Simulation summary

According to r2SCAN, NaHfO(PO4) [C2/c] has an electrons per atom (filled shells, Hf 5d) of 1.7, a band centre from the valence band top (filled shells, Hf 5d) of -3.35 eV, an electrons per atom (filled shells, P 3p) of 1.0, a band centre from the valence band top (filled shells, P 3p) of -5.60 eV, an electrons per atom (filled shells, O 2p) of 5.0 and a band centre from the valence band top (filled shells, O 2p) of -2.80 eV.
According to r²SCAN+rVV10, PuI4 (plutonium tetraiodide) [P-1, No. 2] has an electrons per atom (filled shells, Pu 6d) of 2.3, an electrons per atom (filled shells, Pu 5f) of 5.1, a band centre from the valence band top (filled shells, Pu 5f) of -1.45 eV, an electrons per atom (filled shells, I 5p) of 5.1 and a band centre from the valence band top (filled shells, I 5p) of -1.64 eV.